Computed values

Calculations on RuPdCuGe (F-43m) with DFT-r2SCAN yield an interband ε2 (3 eV) of 14 and an interband ε2 (5 eV) of 6.9.
With DFT-r2SCAN, we obtain for ZnInAl (Pm) an interband ε2 (0.5 eV) of 99, an interband ε2 (0.75 eV) of 83, an interband ε2 (1 eV) of 74, an interband ε2 (1.25 eV) of 58, an interband ε2 (1.5 eV) of 42 and an interband ε2 (2 eV) of 35.
With DFT-r2SCAN, we obtain for CaAuZn3 (Cmcm) an interband ε2 (3 eV) of 4.0 and an interband ε2 (5 eV) of 5.1.
With DFT-r2SCAN, we obtain for SrPd5Sb2 (Immm) an interband ε2 (0.5 eV) of 73, an interband ε2 (0.75 eV) of 37, an interband ε2 (1 eV) of 26, an interband ε2 (1.25 eV) of 19, an interband ε2 (1.5 eV) of 17 and an interband ε2 (2 eV) of 13.
With DFT-r2SCAN, we obtain for Y2Pd6Si (Fm-3m) an interband ε2 (0.5 eV) of 148, an interband ε2 (0.75 eV) of 67, an interband ε2 (1 eV) of 28, an interband ε2 (1.25 eV) of 14, an interband ε2 (1.5 eV) of 16 and an interband ε2 (2 eV) of 17.
Calculations on HfRuAl (Cmcm) with DFT-r2SCAN yield an interband ε2 (3 eV) of 15 and an interband ε2 (5 eV) of 9.2.
Calculations on Ta6NiSn2 (P-62m) with DFT-r2SCAN yield an interband ε2 (0.5 eV) of 74, an interband ε2 (0.75 eV) of 41, an interband ε2 (1 eV) of 34, an interband ε2 (1.25 eV) of 35, an interband ε2 (1.5 eV) of 31 and an interband ε2 (2 eV) of 22.
Calculations on YRh2B (P6_222) with DFT-r2SCAN yield an interband ε2 (0.5 eV) of 68, an interband ε2 (0.75 eV) of 53, an interband ε2 (1 eV) of 29, an interband ε2 (1.25 eV) of 21, an interband ε2 (1.5 eV) of 19 and an interband ε2 (2 eV) of 24.
Calculations on YAl (Pm-3m) with DFT-r2SCAN yield an interband ε2 (0.5 eV) of 2.0, an interband ε2 (0.75 eV) of 8.2, an interband ε2 (1 eV) of 13, an interband ε2 (1.25 eV) of 27, an interband ε2 (1.5 eV) of 45 and an interband ε2 (2 eV) of 31.
With DFT-r2SCAN, we obtain for CaNi5As3 (Cmcm) an interband ε2 (0.5 eV) of 65, an interband ε2 (0.75 eV) of 42, an interband ε2 (1 eV) of 36, an interband ε2 (1.25 eV) of 29, an interband ε2 (1.5 eV) of 23 and an interband ε2 (2 eV) of 18.
Calculations on Sc2S (P6_3/mmc) with DFT-r2SCAN yield an interband ε2 (3 eV) of 5.7 and an interband ε2 (5 eV) of 7.3.
With DFT-r2SCAN, we obtain for AgSn5 (Cmmm) an interband ε2 (3 eV) of 7.6 and an interband ε2 (5 eV) of 2.8.